LDA gives a sheet of ZrTiSn2S8 a work function of 6.55 eV.

PBE+U predicts that CuNiGe2O6 (space group #15) has a lattice constant a of 10.69 Å, a lattice constant b of 9.140 Å, a lattice constant c of 5.542 Å and a β of the conventional cell of 114.3 °.

PBE predicts that a sheet of NbSnSe2Te2 (remark: doubtful) has a work function of 4.92 eV.

PBE gives In7PAs3Sb3 (space group #44) (-3% biaxial strain in the (001) plane) a calculated band gap of 0.00 eV.

LDA gives Ag2MnSnS4 (space group #121) (+2% biaxial strain in the (001) plane) (remark: doubtful) a density of states within about 0.2 eV of the Fermi level of 0.150 states/eV per atom and a spin polarisation near the Fermi level of 24.05 %.

PBEsol predicts that Y3AlO6 (space group #146) (-2.4% uniaxial strain along [11-20]) has an energy relative to the unstrained cell of 4.372 meV/atom and a uniaxial stress, positive in tension of -4.463 GPa.

PBE+rVV10L gives NaLiI2O6 (space group #7) a hole mass (harmonic mean over directions) of 1.553 m_e.

r2SCAN predicts that Ta6WGe7 (space group #12) has a mean distance from the Ge site to its 6 nearest neighbours of 2.754 Å.